Simulation summary

HSE run on Rh5Sn3 (Cmmm) finished: lowest optical phonon at the zone centre (negative if imaginary) = 81.34 cm⁻¹
GGA-PBEsol run on Ba2SrRuO6 (I4/m, #87), (001) biaxial strain, ε = -1.5% (remark: not the ground state) finished: density of states within about 0.2 eV of the Fermi level = 0.507 states/eV per atom, spin polarisation near the Fermi level = 89.70 %, largest spin moment on one atom = 1.040 μB, energy relative to the unstrained cell = 3.967 meV/atom, mean in-plane stress, positive in tension = -2.981 GPa
HSE run on Cd2Hg2SeTe3 (Pmm2, #25) finished: calculated band gap = 0.55 eV
LDA run on PbSi3 (C2/m, #12) finished: density of states within about 0.2 eV of the Fermi level = 0.065 states/eV per atom